DFT results

Formula  Space group  Functional  Energy of formation [eV per atom]
TlSn4S8  C2/m  r2SCAN+rVV10  -0.48
Br<sub>6</sub>KW  #8  r2SCAN  -0.93
weberite-type La3TaO7  Cmcm  B3LYP  -3.69
Bi<sub>7</sub>GaO<sub>48</sub>V<sub>8</sub>Zn<sub>16</sub>  #1  r2SCAN  -1.93